DFT results

Compound	Space group	Method	Remark	Volume [Å³/atom]
HfTiV2Se8	C2/m	rVV10	-	22.6
hafnium titanium boride (HfTiB4)	I-4m2	r2SCAN	-	9.2
Ta-Mo-W-Al compound Ta3MoW2Al2	I4mm	r2SCAN	-	16.5
Zr3SiN	Cmcm	PBEsol	-	16.2
LaCoBC	Cc	r2SCAN	-	14.2
Ta-Ru compound Ta11Ru	Immm	PBEsol	-	17.2
zirconium tungsten chromium nitride (ZrW2Cr3N6)	P312	MS-PBEl	doubtful	9.9
Ca-In compound Ca4In3	R-3	r2SCAN	-	29.5
In3Al2NP4	Cm	MACE-MPA-0+D3(BJ) (machine-learned potential)	-	20.9
Y4Pt6ZnPdCd4	Cm	PBEsol	-	19.6
Ba2SrAu3Zn6Ga3	Fmm2	MACE-MPA-0 (machine-learned potential)	-	22.6
RbBaBr3	Pmmn	MACE-MPA-0 (machine-learned potential)	-	42.1
CsRbLi2SiO4	P-1	PBEsol	-	14.7
TiSTe	P2/m	rVV10	-	23.8
Zr6N	P-31m	PBEsol	-	19.9
FrCsTeCl6	F-43m	LC-ωPBE	-	33.9
Hg3STe2	Imm2	PBEsol	-	31.2
Hf-Zr-Ru-Co compound HfZrRu2Co8	P-4m2	PBEsol	-	12.4
Fe-Al compound FeAl6	Cmcm	r2SCAN	-	14.6
gold gallium sulfide (AuGaS2)	Cc	PET-MAD-S 1.6+D3(BJ) (machine-learned potential)	-	21.0
yttrium zinc rhodium germanide (YZnRhGe2)	I-4m2	r2SCAN	-	17.5
Y-Ga-Sn compound Y2GaSn2	C2/m	HSE06	-	25.5
Tl2RuCl2Br4	C2/m	r2SCAN	-	29.2
Zr2TiAl3	P63/mmc	EAM (force field)	-	18.8